DFT results

compound	space group	method	calculated bandgap energy [eV]
CrVO4-type ferric orthophosphate	-	r²SCAN+U	2.32
NaBC	P6₃/mmc	HSE06	1.81
HgZn3Te4	Pmn21	GW (G0W0 from HSE06)	1.94
LiBi₂Cl₇	P-1	r²SCAN+rVV10	3.56
ordered Mg₀.₅Hg₀.₅SiAs₂	I-4	HSE06	1.49
MgZn4S5	I-4	GW (G0W0 from HSE06)	4.31
Ca₂Zr₃O₈	C2/m	HSE06	5.40
Sb₂(SO₃)₂(SO₄)	C2/c	GW (G0W0 from r²SCAN)	6.35